- VN in Fm-3m, in tension along [110], other stresses relaxed: GGA-PBEsol (remark: not checked against measurements; in r2SCAN the structure is unstable, or nearly so, even before it's strained; earlier instabilities weren't tested) critical engineering strain ε<sub>c</sub> at peak tensile stress 37.5 %
- hexagonal ZnO in P6<sub>3</sub>mc, WZ, [10-11] tension, other σ<sub>ij</sub> = 0: RPBE (remark: not checked against measurements) critical engineering strain ε<sub>c</sub> at peak tensile stress 16.2 %
- cubic GaSb in F-43m, under uniaxial tension along [111], all other stress components relaxed: GGA-PBEsol (remark: not checked against measurements; in r2SCAN an instability sets in before the peak) critical engineering strain ε<sub>c</sub> at peak tensile stress 17.5 %
- cubic Al<sub>3</sub>Sc in Pm-3m, L12, pulled along [221], free to relax laterally and in shear: RPBE (remark: not checked against measurements) critical engineering strain ε<sub>c</sub> at peak tensile stress 17.5 %
- orthorhombic P in Cmce, black phosphorus structure, a < c < b, uniaxial tension along [001], other stresses relaxed: rev-vdW-DF2 (remark: not checked against measurements) critical engineering strain ε<sub>c</sub> at peak tensile stress 30 %
- cubic CoSi<sub>2</sub> in Fm-3m, CaF2-type, under uniaxial tensile stress along [211]: GGA-PBEsol (remark: not checked against measurements; in r2SCAN an instability sets in before the peak) critical engineering strain ε<sub>c</sub> at peak tensile stress 25 %
- CaO in Fm-3m, in tension along [111], other stresses relaxed: GGA-PBEsol (remark: not checked against measurements; in r2SCAN an instability sets in before the peak) critical engineering strain ε<sub>c</sub> at peak tensile stress 42.5 %
- hexagonal IrAl<sub>3</sub> in P6<sub>3</sub>/mmc, Na<sub>3</sub>As structure, under uniaxial tensile stress along [2-1-10]: r²SCAN (remark: not checked against measurements; in r2SCAN an instability sets in before the peak) critical engineering strain ε<sub>c</sub> at peak tensile stress 22.5 %